{"compound": "ZnLuAlSe4", "space_group": "I-4", "method": "GGA-PBEsol", "remark": "doubtful", "volumetric mass density [g/cm³]": 5.247, "cell length a [Å]": 6.073, "c [Å]": 10.01}
{"compound": "D019 Fe3Ga", "system": "+2% [0001] uniaxial strain", "method": "r²SCAN", "magnetic moment per atom [μB/atom]": 1.80}
{"compound": "BAl2N2As", "space_group": "P3m1, #156", "method": "AM05", "remark": "doubtful: it includes the strain energy of another functional's geometry", "heat of formation [eV/atom]": -0.80}
{"compound": "Fe6PtPdNi2", "space_group": "P4mm, #99", "system": "-4.5% biaxial strain parallel to (001)", "method": "r²SCAN", "near-Fermi-level density of states (DOS, window half-width ≈ 0.2 eV) [states/eV per atom]": 0.632, "DOS spin polarization near EF [%]": -55.87, "max. atomic spin moment ms [μ_B]": 2.980}